## tetragonal TiSrO3, F incorporated on the O sublattice, charge +1, on the O site with 2 Ti at 1.96 Å and 4 Sr at 2.67 to 2.85 Å, atom: Sr with 11 O at 2.66 to 2.86 Å and 1 F at 2.67 Å, 2.7 Å from the defect
HSE06 ΔSCF on r2SCAN geometries results
remark: such values missed their lab check, which had only other elements
Sr 3d core-level shift relative to the perfect crystal: 0.13 eV